Calculated properties

Ir diffusion along the Σ5(210)[001] STGB in fcc Rh by DFT (PBEsol) (remark: the same calculation in r2SCAN missed its lab check) => segregation energy relative to the most stable site in bulk Rh (negative = favourable) -0.02 eV